First-principles data

compound	symmetry	method	remark	energy of formation [eV per atom]
orthorhombic Zr₃HfN₄	No. 65	LDA	doubtful: it includes the strain energy of another functional's geometry	-2.19